Formula	Symmetry	System	Functional	Remark	Result
CuCdAlS3	C2221	bands: hse06, direction: fastest, kelvin: 300, field: 100, length: 50	ensemble Monte Carlo (on r2SCAN's valleys corrected by HSE06)	-	electron ⟨v⟩ over the first 50 nm travelled at F = 100 kV/cm 2.15 10⁷ cm/s; electron drift mobility in the field direction from Monte Carlo simulation 510 cm²/Vs
Ca2CdAs2	Cmc21	bands: hse06, direction: fastest, kelvin: 300, field: 100, length: 50, height: 0.56	ensemble Monte Carlo (on r2SCAN's valleys corrected by HSE06, with an input set by hand)	with an input chosen by hand	electron ⟨v⟩ over the first 50 nm travelled at F = 100 kV/cm 2.26 10⁷ cm/s; electron drift mobility in the field direction from Monte Carlo simulation 590 cm²/Vs
CaCd2As2	P-3m1	-	ensemble Monte Carlo (on r2SCAN's valleys corrected by HSE06)	-	electron ⟨v⟩ over the first 50 nm travelled at F = 100 kV/cm 4.23 10⁷ cm/s; drift velocity of electrons in an electric field of 100 kV/cm 0.73 10⁷ cm/s
MgZn4O5	P3m1	-	ensemble Monte Carlo (on r2SCAN's valleys corrected by HSE06)	-	electron ⟨v⟩ over the first 50 nm travelled at F = 100 kV/cm 1.28 10⁷ cm/s; drift velocity of electrons in an electric field of 100 kV/cm 1.35 10⁷ cm/s
MgZn2Se3	Cc	bands: hse06, direction: fastest, kelvin: 300, field: 100, length: 50, mass: 0.175, screening: 0.072, height: 0.9	ensemble Monte Carlo (on r2SCAN's valleys corrected by HSE06, with an input set by hand)	with an input chosen by hand	electron ⟨v⟩ over the first 50 nm travelled at F = 100 kV/cm 2.12 10⁷ cm/s; electron drift mobility in the field direction from Monte Carlo simulation 380 cm²/Vs
Na2CuAs	Cmcm	bands: hse06, direction: fastest, kelvin: 300, field: 100, length: 50, deformation: 2.2	ensemble Monte Carlo (on r2SCAN's valleys corrected by HSE06, with an input set by hand)	with an input chosen by hand, with imaginary phonons left out	electron ⟨v⟩ over the first 50 nm travelled at F = 100 kV/cm 1.15 10⁷ cm/s; electron drift mobility in the field direction from Monte Carlo simulation 230 cm²/Vs
Ga2GeS	I-42d	bands: hse06, direction: fastest, kelvin: 300, field: 100, length: 50, deformation: 1.5	ensemble Monte Carlo (on r2SCAN's valleys corrected by HSE06, with an input set by hand)	with an input chosen by hand	electron ⟨v⟩ over the first 50 nm travelled at F = 100 kV/cm 3.90 10⁷ cm/s; electron drift mobility in the field direction from Monte Carlo simulation 3000 cm²/Vs
CdAlSbTe	R3m	-	ensemble Monte Carlo (on r2SCAN's valleys corrected by HSE06)	-	electron ⟨v⟩ over the first 50 nm travelled at F = 100 kV/cm 3.39 10⁷ cm/s; drift velocity of electrons in an electric field of 100 kV/cm 0.76 10⁷ cm/s
AgMgInSe3	Cm	-	ensemble Monte Carlo (on r2SCAN's valleys corrected by HSE06)	-	electron ⟨v⟩ over the first 50 nm travelled at F = 100 kV/cm 3.33 10⁷ cm/s; drift velocity of electrons in an electric field of 100 kV/cm 0.99 10⁷ cm/s
Hg2ZnS3	Cmc21	-	ensemble Monte Carlo (on r2SCAN's valleys corrected by HSE06)	-	electron ⟨v⟩ over the first 50 nm travelled at F = 100 kV/cm 3.37 10⁷ cm/s; drift velocity of electrons in an electric field of 100 kV/cm 1.14 10⁷ cm/s
Zn2SnSiN4	Pmn21	-	ensemble Monte Carlo (on r2SCAN's valleys corrected by HSE06)	-	electron ⟨v⟩ over the first 50 nm travelled at F = 100 kV/cm 1.98 10⁷ cm/s; drift velocity of electrons in an electric field of 100 kV/cm 2.16 10⁷ cm/s
CuZn2AlSe4	I-42m	-	ensemble Monte Carlo (on r2SCAN's valleys corrected by HSE06)	-	electron ⟨v⟩ over the first 50 nm travelled at F = 100 kV/cm 3.28 10⁷ cm/s; drift velocity of electrons in an electric field of 100 kV/cm 0.92 10⁷ cm/s